{"compound": "Y2IrNi", "space_group": "P2_1/m, no. 11", "method": "PBEsol", "bulk modulus B [GPa]": 99}
{"compound": "delafossite silver indium oxide", "system": "palladium substituting for indium (Pd_In), substitution level 1/7", "method": "r²SCAN", "lattice parameter a [angstrom]": 3.264, "length of lattice vector c [angstrom]": 18.94, "average bond length at the dopant site (6 nearest neighbors) [angstrom]": 2.113, "relative change in volume per atom [%]": -1.294}
{"compound": "Ge3Si", "space_group": "R3m", "method": "PBEsol", "calculated largest eigenvalue gap in the neighborhood of the Fermi level [eV]": 0.398, "calculated energy separation between the highest filled and lowest empty states [eV]": 0.398}
{"compound": "Li3In2(10-11) slab", "space_group": "R-3m, no. 166", "system": "thickness t = 7.8 Å", "method": "PBEsol", "calculated band gap [eV]": 0.00}
{"compound": "TiV6Mn2(100) slab", "space_group": "C2/m, no. 12", "system": "thickness t = 4.4 Å", "method": "PBEsol", "remark": "doubtful", "net spin moment [μB/atom]": 0.65}
{"compound": "Au2AgZn", "system": "(110) film, about 10 Å thick, with In for the outermost Ag", "method": "PBEsol", "WF [eV]": 4.65}
{"compound": "InAl3Sb4", "space_group": "R3m", "system": "(11-20) surface, 8.8 Å film", "method": "LDA", "EA [eV]": 4.06}
{"compound": "Ni2SnSb", "space_group": "P-6m2", "system": "(11-20) surface, 5.9 Å film", "method": "r²SCAN", "surface energy σ [J m⁻²]": 1.24}